Computed values

We ran r2SCAN+rVV10 on the etch step (*O)2Si(OH)2 + HCOOH(g) → (*O)Si(OCHO)(OH)2 + *OH (HCOOH breaking the Si-O back bond; once the site has reacted with 1 H2O) on α-cristobalite SiO2 cut along the (101) plane and hydroxylated to 4.9 Q³ Si–OH groups per nm² (1.63 nm² slab model) and found that its Si-O distance at the transition state (a bond that the reaction forms) is 2.06 Å, its O-H distance at the transition state (a bond that the reaction forms) is 1.80 Å, its oxygen–hydrogen separation in the transition state for the bond that breaks is 0.99 angstrom and its silicon–oxygen separation in the transition state for the bond that breaks is 1.72 angstrom.

When the etch step (*Si)SiCl3 + H2O(g) → *SiH + SiCl3(OH)(g) (H2O breaking the last Si-Si back bond) on (111)-oriented silicon in which every top surface atom carries one H atom (1.15 nm² slab model) is calculated with r2SCAN+rVV10, the Si-O distance at the transition state (a bond that the reaction forms) is 1.76 Å, the Si-H distance at the transition state (a bond that the reaction forms) is 2.03 Å, the oxygen–hydrogen separation in the transition state for the bond that breaks is 1.07 angstrom, the scissile Si–Si bond length in the transition-state geometry is 3.10 angstrom and the TS imag. freq. (lower limit) is 445 cm-1.